Relaxed structures from a DFT study of interstitial Na at the 30° Shockley partial in Ge (Fd-3m)

They can include metastable forms and reference structures, such as a clean host or a free molecule. Learned potentials proposed many of the starting structures, and made any amorphous part.

The defect in the dipole's cell (Ge576Na, charge +1), relaxed in r2SCAN:
577
Lattice="21.4749 -19.7064 0.976 20.3655 19.7064 -0.8394 0 0 16.0607" pbc="T T T"
Ge 12.513 9.42 -0.336
Ge 28.771 10.255 -0.281
Ge 17.225 6.143 -0.161
Ge 26.493 6.962 -0.19
Ge 26.473 9.412 -0.198
Ge 14.854 10.229 -0.214
Ge 14.881 12.7 -0.19
Ge 21.941 2.858 -0.053
Ge 17.279 3.685 -0.093
Ge 24.242 3.685 -0.081
Ge 24.188 6.138 -0.135
Ge 19.547 6.954 -0.133
Ge 19.53 9.412 -0.147
Ge 21.849 10.23 -0.144
Ge 21.859 12.689 -0.113
Ge 17.223 13.504 -0.124
Ge 24.173 13.512 -0.142
Ge 24.211 15.969 -0.075
Ge 17.306 15.965 -0.038
Ge 19.64 16.807 -0.018
Ge 19.743 -0.418 0.087
Ge 15.199 0.404 0.072
Ge 22.041 0.403 0.063
Ge 12.935 -0.429 0.152
Ge 12.971 -2.9 0.286
Ge 26.883 -2.863 0.267
Ge 29.315 -6.958 0.426
Ge 10.749 -6.302 0.459
Ge 31.652 -6.115 0.528
Ge 10.743 -3.895 0.459
Ge 31.602 -3.625 0.46
Ge 8.412 -7.021 0.584
Ge 6.146 -2.895 0.702
Ge 33.947 -2.856 0.893
Ge 6.206 -0.409 0.877
Ge 3.95 0.429 0.975
Na 36.484 -1.658 1.075
Ge 41.3 -0.428 1.108
Ge 39.012 0.41 1.162
Ge 4.234 2.887 1.201
Ge 34.122 -0.325 1.318
Ge 6.604 3.687 1.281
Ge 6.647 6.154 1.368
Ge 34.559 3.774 1.496
Ge 34.583 6.214 1.537
Ge 8.997 6.937 1.58
Ge 11.344 10.261 1.643
Ge 32.243 3.036 1.72
Ge 13.712 6.135 1.748
Ge 29.954 7.015 1.671
Ge 29.943 9.453 1.695
Ge 9.601 -0.653 1.792
Ge 11.435 2.81 1.753
Ge 13.755 3.669 1.832
Ge 27.665 6.157 1.805
Ge 16.041 6.955 1.83
Ge 16.031 9.42 1.809
Ge 25.315 10.226 1.82
Ge 25.317 12.676 1.845
Ge 18.457 2.861 1.939
Ge 25.414 2.866 1.927
Ge 20.77 3.678 1.943
Ge 27.706 3.703 1.86
Ge 20.714 6.134 1.884
Ge 23.026 6.953 1.873
Ge 23.005 9.407 1.86
Ge 18.361 10.23 1.857
Ge 18.384 12.692 1.889
Ge 20.71 13.511 1.907
Ge 30.057 -0.395 2.019
Ge 25.546 0.41 2.018
Ge 20.766 15.969 1.981
Ge 23.086 16.806 1.959
Ge 16.286 -0.42 2.134
Ge 23.248 -0.419 2.06
Ge 11.75 0.383 2.133
Ge 18.585 0.407 2.092
Ge 18.765 -16.819 2.192
Ge 21.089 -15.987 2.169
Ge 21.137 -13.527 2.245
Ge 21.065 -3.691 2.209
Ge 16.421 -2.876 2.225
Ge 23.377 -2.873 2.214
Ge 16.526 -12.685 2.303
Ge 23.465 -12.709 2.262
Ge 16.525 -10.235 2.33
Ge 23.478 -10.247 2.295
Ge 18.836 -9.418 2.291
Ge 25.808 -9.434 2.344
Ge 18.812 -6.964 2.278
Ge 25.793 -6.97 2.323
Ge 14.173 -6.164 2.345
Ge 21.124 -6.147 2.268
Ge 14.129 -3.71 2.291
Ge 28.07 -3.682 2.323
Ge 28.122 -6.149 2.406
Ge 9.585 -3.01 2.432
Ge 30.389 -2.819 2.41
Ge 32.167 0.697 2.398
Ge 30.489 -10.283 2.511
Ge 11.896 -9.458 2.455
Ge 11.882 -7.02 2.479
Ge 32.834 -6.96 2.577
Ge 7.258 -6.217 2.612
Ge 7.28 -3.779 2.655
Ge 35.187 -6.187 2.786
Ge 7.58 0.375 2.8
Ge 35.226 -3.724 2.907
Ge 2.835 -0.427 2.976
Ge 0.551 0.418 3.036
Ge 37.682 -2.98 3.068
Ge 37.913 -0.442 3.224
Ge 35.61 0.399 3.261
Ge 7.802 2.823 3.27
Ge 35.697 2.887 3.446
Ge 10.176 6.079 3.625
Ge 33.427 7.016 3.566
Ge 10.173 3.582 3.686
Ge 31.088 3.902 3.703
Ge 31.087 6.306 3.696
Ge 12.511 6.934 3.727
Ge 12.514 9.418 3.682
Ge 28.788 10.239 3.733
Ge 26.504 6.968 3.822
Ge 26.479 9.418 3.816
Ge 14.852 10.232 3.806
Ge 14.872 12.704 3.84
Ge 14.949 2.853 3.884
Ge 28.862 2.894 3.867
Ge 17.271 3.677 3.924
Ge 24.25 3.683 3.933
Ge 17.218 6.137 3.855
Ge 24.199 6.138 3.877
Ge 19.542 6.951 3.882
Ge 19.529 9.41 3.867
Ge 21.848 10.23 3.871
Ge 21.867 12.688 3.901
Ge 17.225 13.476 3.915
Ge 24.184 13.512 3.871
Ge 24.234 15.971 3.936
Ge 28.887 0.422 4.005
Ge 21.949 2.86 3.96
Ge 19.642 16.806 4.014
Ge 19.792 -0.415 4.088
Ge 26.626 -0.415 4.083
Ge 15.074 0.401 4.121
Ge 22.09 0.406 4.065
Ge 17.331 15.926 4.081
Ge 22.222 -16.816 4.169
Ge 17.634 -15.979 4.222
Ge 24.562 -15.987 4.194
Ge 17.593 -3.695 4.232
Ge 24.552 -3.698 4.247
Ge 19.895 -2.87 4.205
Ge 12.767 -0.456 4.231
Ge 17.67 -13.521 4.29
Ge 24.619 -13.525 4.273
Ge 19.987 -12.702 4.263
Ge 26.96 -12.716 4.341
Ge 19.992 -10.243 4.295
Ge 15.367 -9.42 4.348
Ge 22.312 -9.427 4.299
Ge 15.345 -6.971 4.34
Ge 22.289 -6.969 4.285
Ge 24.611 -6.156 4.315
Ge 17.65 -6.149 4.287
Ge 12.972 -2.903 4.308
Ge 26.865 -2.863 4.29
Ge 13.068 -10.26 4.431
Ge 26.983 -10.246 4.366
Ge 29.328 -6.952 4.441
Ge 29.323 -9.435 4.489
Ge 10.701 -6.172 4.484
Ge 31.667 -6.1 4.542
Ge 10.685 -3.71 4.49
Ge 31.675 -3.606 4.481
Ge 8.408 -7.021 4.601
Ge 6.191 -2.925 4.708
Ge 6.404 -0.458 4.822
Ge 34.061 -2.858 4.897
Ge 4.103 0.408 4.938
Ge 32.296 0.646 4.954
Ge 41.238 -0.426 5.172
Ge 4.258 2.877 5.204
Ge 34.435 -0.423 5.251
Ge 38.96 0.434 5.273
Ge 6.619 3.679 5.276
Ge 6.657 6.149 5.372
Ge 34.583 3.78 5.476
Ge 34.591 6.217 5.545
Ge 32.285 3.002 5.606
Ge 9.003 6.937 5.59
Ge 29.948 7.025 5.742
Ge 29.941 9.46 5.739
Ge 11.345 10.267 5.659
Ge 11.404 2.791 5.783
Ge 13.701 6.121 5.768
Ge 27.658 6.16 5.828
Ge 16.034 6.945 5.846
Ge 16.029 9.41 5.824
Ge 25.315 10.223 5.835
Ge 30.249 -0.368 5.931
Ge 13.737 3.65 5.853
Ge 27.698 3.707 5.872
Ge 20.717 6.134 5.896
Ge 23.028 6.951 5.884
Ge 23.005 9.405 5.874
Ge 18.364 10.213 5.877
Ge 18.394 12.67 5.915
Ge 25.312 12.671 5.867
Ge 20.715 13.508 5.919
Ge 18.462 2.862 5.951
Ge 25.408 2.867 5.952
Ge 20.773 3.679 5.955
Ge 20.784 15.968 5.999
Ge 23.104 16.807 5.968
Ge 16.324 -0.421 6.099
Ge 23.218 -0.42 6.11
Ge 18.613 0.408 6.073
Ge 25.505 0.412 6.086
Ge 18.757 -16.799 6.218
Ge 21.086 -15.98 6.193
Ge 21.061 -3.692 6.227
Ge 16.426 -2.877 6.231
Ge 23.371 -2.873 6.233
Ge 21.135 -13.521 6.265
Ge 16.531 -12.681 6.312
Ge 23.462 -12.7 6.281
Ge 16.526 -10.231 6.344
Ge 23.48 -10.239 6.311
Ge 18.837 -9.417 6.308
Ge 18.809 -6.963 6.298
Ge 25.802 -6.961 6.338
Ge 21.121 -6.147 6.286
Ge 14.135 -3.713 6.311
Ge 28.094 -3.664 6.331
Ge 11.576 0.356 6.255
Ge 11.896 -9.461 6.442
Ge 25.811 -9.426 6.361
Ge 11.887 -7.025 6.442
Ge 14.178 -6.166 6.353
Ge 28.134 -6.135 6.416
Ge 30.427 -2.803 6.403
Ge 30.492 -10.283 6.526
Ge 32.835 -6.952 6.595
Ge 7.251 -6.223 6.633
Ge 9.553 -2.999 6.581
Ge 7.26 -3.787 6.703
Ge 35.181 -6.165 6.816
Ge 35.222 -3.696 6.916
Ge 2.908 -0.425 6.933
Ge 7.396 0.414 6.924
Ge 37.581 -2.888 7.002
Ge 0.623 0.419 7.008
Ge 37.738 -0.417 7.239
Ge 9.532 -0.647 7.256
Ge 35.436 0.454 7.35
Ge 7.767 2.847 7.303
Ge 35.655 2.92 7.471
Ge 10.167 6.084 7.644
Ge 33.43 7.015 7.577
Ge 10.156 3.59 7.707
Ge 31.149 3.709 7.694
Ge 31.136 6.171 7.698
Ge 12.506 6.936 7.743
Ge 12.514 9.42 7.695
Ge 26.492 6.963 7.841
Ge 26.473 9.412 7.833
Ge 14.854 10.229 7.818
Ge 28.771 10.257 7.751
Ge 14.883 12.699 7.844
Ge 14.964 2.852 7.896
Ge 28.863 2.896 7.874
Ge 17.279 3.684 7.937
Ge 17.225 6.141 7.87
Ge 24.187 6.138 7.895
Ge 19.549 6.948 7.899
Ge 19.533 9.403 7.886
Ge 21.85 10.228 7.887
Ge 21.862 12.686 7.919
Ge 17.224 13.507 7.91
Ge 24.176 13.51 7.889
Ge 29.061 0.448 7.954
Ge 21.94 2.858 7.978
Ge 24.241 3.685 7.951
Ge 17.292 15.97 7.995
Ge 24.22 15.967 7.957
Ge 19.63 16.807 8.011
Ge 19.742 -0.417 8.117
Ge 26.756 -0.412 8.062
Ge 15.2 0.404 8.103
Ge 22.04 0.403 8.095
Ge 22.24 -16.815 8.177
Ge 17.613 -15.975 8.245
Ge 24.578 -15.987 8.197
Ge 17.584 -3.693 8.249
Ge 19.886 -2.871 8.222
Ge 12.936 -0.43 8.183
Ge 17.661 -13.516 8.309
Ge 24.627 -13.526 8.281
Ge 19.981 -12.7 8.281
Ge 26.968 -12.722 8.35
Ge 19.993 -10.242 8.31
Ge 22.314 -9.424 8.315
Ge 22.296 -6.965 8.299
Ge 17.639 -6.148 8.304
Ge 24.619 -6.149 8.328
Ge 24.562 -3.69 8.259
Ge 12.972 -2.9 8.316
Ge 26.883 -2.863 8.299
Ge 26.986 -10.25 8.379
Ge 13.05 -10.244 8.446
Ge 15.36 -9.425 8.363
Ge 15.333 -6.975 8.358
Ge 29.324 -9.434 8.503
Ge 29.325 -6.949 8.456
Ge 10.749 -6.301 8.489
Ge 10.743 -3.895 8.489
Ge 31.664 -3.596 8.497
Ge 8.412 -7.02 8.615
Ge 31.66 -6.092 8.559
Ge 6.152 -2.895 8.733
Ge 34.035 -2.832 8.915
Ge 6.21 -0.409 8.906
Ge 3.956 0.431 9.002
Ge 41.301 -0.426 9.137
Ge 39.019 0.423 9.187
Ge 4.238 2.889 9.231
Ge 6.606 3.689 9.311
Ge 34.254 -0.381 9.369
Ge 6.649 6.156 9.398
Ge 34.559 3.775 9.521
Ge 34.583 6.213 9.566
Ge 8.998 6.94 9.61
Ge 32.254 3.007 9.747
Ge 29.954 7.016 9.703
Ge 29.943 9.453 9.726
Ge 11.346 10.267 9.672
Ge 9.602 -0.653 9.822
Ge 11.435 2.81 9.783
Ge 13.712 6.135 9.778
Ge 27.665 6.157 9.836
Ge 16.031 9.419 9.84
Ge 13.755 3.669 9.863
Ge 27.706 3.703 9.891
Ge 20.715 6.132 9.917
Ge 16.041 6.955 9.861
Ge 23.026 6.952 9.904
Ge 23.006 9.406 9.892
Ge 18.363 10.225 9.886
Ge 25.316 10.226 9.851
Ge 18.385 12.685 9.914
Ge 25.319 12.675 9.877
Ge 20.709 13.512 9.934
Ge 30.084 -0.392 10.047
Ge 25.546 0.411 10.049
Ge 18.457 2.861 9.97
Ge 25.414 2.866 9.958
Ge 20.77 3.677 9.975
Ge 20.77 15.971 10.003
Ge 23.09 16.806 9.985
Ge 23.248 -0.418 10.091
Ge 18.584 0.407 10.123
Ge 18.769 -16.81 10.217
Ge 21.092 -15.982 10.198
Ge 21.064 -3.69 10.239
Ge 23.376 -2.872 10.243
Ge 16.285 -0.42 10.165
Ge 11.751 0.383 10.163
Ge 21.14 -13.523 10.275
Ge 16.523 -12.678 10.331
Ge 23.467 -12.706 10.292
Ge 23.48 -10.245 10.325
Ge 18.836 -9.416 10.32
Ge 18.812 -6.963 10.308
Ge 21.124 -6.146 10.298
Ge 14.129 -3.71 10.322
Ge 28.079 -3.681 10.35
Ge 16.421 -2.876 10.255
Ge 16.524 -10.23 10.359
Ge 25.81 -9.432 10.374
Ge 25.796 -6.969 10.353
Ge 14.173 -6.164 10.376
Ge 28.124 -6.147 10.435
Ge 30.399 -2.819 10.426
Ge 32.231 0.649 10.379
Ge 30.492 -10.28 10.541
Ge 11.895 -9.457 10.485
Ge 11.882 -7.019 10.509
Ge 9.586 -3.009 10.464
Ge 32.841 -6.952 10.602
Ge 7.258 -6.216 10.643
Ge 7.283 -3.778 10.687
Ge 35.191 -6.168 10.813
Ge 7.582 0.376 10.831
Ge 35.237 -3.701 10.901
Ge 37.606 -2.896 10.971
Ge 2.845 -0.427 11.002
Ge 0.565 0.42 11.056
Ge 37.888 -0.436 11.172
Ge 35.635 0.411 11.284
Ge 7.803 2.824 11.301
Ge 35.699 2.895 11.472
Ge 33.426 7.018 11.593
Ge 10.174 3.583 11.716
Ge 31.094 3.89 11.722
Ge 10.176 6.08 11.654
Ge 31.09 6.297 11.721
Ge 12.515 9.421 11.71
Ge 12.511 6.936 11.757
Ge 26.48 9.418 11.847
Ge 14.852 10.237 11.835
Ge 28.789 10.239 11.764
Ge 14.949 2.853 11.915
Ge 28.866 2.893 11.895
Ge 17.218 6.137 11.886
Ge 24.199 6.138 11.908
Ge 19.542 6.951 11.914
Ge 26.504 6.968 11.853
Ge 19.529 9.41 11.898
Ge 21.848 10.231 11.901
Ge 14.872 12.711 11.862
Ge 21.866 12.689 11.929
Ge 17.22 13.492 11.925
Ge 24.184 13.513 11.901
Ge 28.898 0.422 12.027
Ge 21.949 2.86 11.992
Ge 17.271 3.677 11.955
Ge 24.25 3.683 11.963
Ge 17.309 15.949 11.963
Ge 24.233 15.972 11.965
Ge 19.631 16.806 12.027
Ge 19.792 -0.415 12.119
Ge 26.634 -0.414 12.109
Ge 22.089 0.406 12.096
Ge 22.227 -16.814 12.195
Ge 17.632 -15.964 12.242
Ge 24.566 -15.985 12.223
Ge 19.895 -2.87 12.235
Ge 15.074 0.401 12.152
Ge 17.67 -13.51 12.317
Ge 24.621 -13.524 12.303
Ge 19.988 -12.697 12.292
Ge 19.993 -10.239 12.324
Ge 22.313 -9.425 12.329
Ge 22.29 -6.967 12.315
Ge 24.612 -6.155 12.343
Ge 17.65 -6.148 12.317
Ge 17.593 -3.695 12.263
Ge 24.554 -3.697 12.275
Ge 12.973 -2.903 12.339
Ge 26.867 -2.863 12.313
Ge 12.767 -0.456 12.262
Ge 26.961 -12.714 12.371
Ge 26.985 -10.245 12.396
Ge 15.367 -9.419 12.379
Ge 15.345 -6.97 12.371
Ge 13.067 -10.259 12.46
Ge 29.325 -9.434 12.519
Ge 29.33 -6.95 12.469
Ge 10.701 -6.172 12.514
Ge 10.686 -3.71 12.522
Ge 31.68 -3.603 12.5
Ge 8.409 -7.021 12.632
Ge 31.669 -6.097 12.567
Ge 6.191 -2.924 12.739
Ge 34.069 -2.854 12.903
Ge 6.405 -0.458 12.853
Ge 32.299 0.643 12.945
Ge 4.104 0.409 12.969
Ge 41.257 -0.428 13.19
Ge 38.993 0.46 13.186
Ge 4.258 2.878 13.235
Ge 34.436 -0.419 13.254
Ge 6.619 3.679 13.306
Ge 6.658 6.15 13.402
Ge 34.579 3.788 13.496
Ge 32.287 2.994 13.627
Ge 34.59 6.223 13.574
Ge 9.004 6.938 13.62
Ge 11.346 10.269 13.687
Ge 11.404 2.792 13.813
Ge 13.701 6.123 13.798
Ge 29.95 7.022 13.768
Ge 29.942 9.457 13.768
Ge 13.737 3.651 13.883
Ge 27.699 3.706 13.898
Ge 20.716 6.135 13.927
Ge 27.659 6.159 13.858
Ge 16.034 6.947 13.876
Ge 23.028 6.952 13.914
Ge 16.028 9.413 13.852
Ge 23.004 9.406 13.904
Ge 18.361 10.224 13.902
Ge 25.314 10.223 13.866
Ge 18.389 12.685 13.93
Ge 25.311 12.672 13.897
Ge 20.714 13.51 13.946
Ge 30.259 -0.363 13.954
Ge 18.462 2.862 13.981
Ge 25.409 2.867 13.981
Ge 20.773 3.679 13.986
Ge 20.773 15.969 14.017
Ge 23.096 16.808 13.993
Ge 16.324 -0.421 14.129
Ge 23.22 -0.42 14.139
Ge 18.613 0.408 14.104
Ge 25.508 0.412 14.112
Ge 18.764 -16.781 14.231
Ge 21.093 -15.973 14.219
Ge 21.138 -13.516 14.293
Ge 16.531 -12.68 14.342
Ge 23.464 -12.698 14.311
Ge 23.481 -10.238 14.341
Ge 18.838 -9.416 14.338
Ge 18.81 -6.963 14.329
Ge 21.122 -6.147 14.316
Ge 14.135 -3.713 14.343
Ge 21.062 -3.691 14.257
Ge 16.426 -2.877 14.262
Ge 23.372 -2.873 14.262
Ge 11.575 0.357 14.286
Ge 16.527 -10.231 14.376
Ge 25.812 -9.426 14.391
Ge 25.801 -6.961 14.367
Ge 14.179 -6.167 14.384
Ge 28.133 -6.137 14.444
Ge 28.088 -3.666 14.357
Ge 30.418 -2.801 14.414
Ge 11.896 -9.462 14.473
Ge 11.887 -7.026 14.473
Ge 30.493 -10.282 14.555
Ge 32.836 -6.95 14.62
Ge 9.551 -2.999 14.612
Ge 7.25 -6.223 14.664
Ge 7.258 -3.787 14.735
Ge 35.183 -6.159 14.843
Ge 35.218 -3.683 14.933
Ge 37.638 -2.904 14.931
Ge 2.905 -0.424 14.963
Ge 0.62 0.421 15.037
Ge 7.394 0.413 14.956
Ge 37.798 -0.359 15.149
Ge 9.531 -0.647 15.287
Ge 35.422 0.482 15.337
Ge 7.766 2.846 15.335
Ge 35.652 2.941 15.495
Ge 33.43 7.015 15.608
Ge 10.155 3.59 15.738
Ge 31.147 3.709 15.714
Ge 10.167 6.084 15.674
Ge 31.136 6.171 15.725
Ge 12.506 6.936 15.773
Ge 14.964 2.852 15.927
Ge 28.861 2.897 15.903
Ge 29.06 0.449 15.975
Ge 26.755 -0.412 16.089
Ge 22.237 -16.814 16.206
Ge 24.576 -15.989 16.227
Ge 17.619 -15.981 16.273
Ge 17.663 -13.52 16.338
Ge 24.626 -13.528 16.311
Ge 19.982 -12.701 16.311
Ge 19.993 -10.242 16.341
Ge 22.314 -9.424 16.346
Ge 22.296 -6.965 16.33
Ge 17.639 -6.148 16.335
Ge 17.585 -3.693 16.28
Ge 24.561 -3.69 16.289
Ge 19.887 -2.872 16.252
Ge 26.966 -12.725 16.38
Ge 26.983 -10.254 16.409
Ge 15.361 -9.427 16.395
Ge 15.334 -6.976 16.389
Ge 24.618 -6.15 16.358
Ge 13.05 -10.244 16.477
Ge 29.32 -9.441 16.533
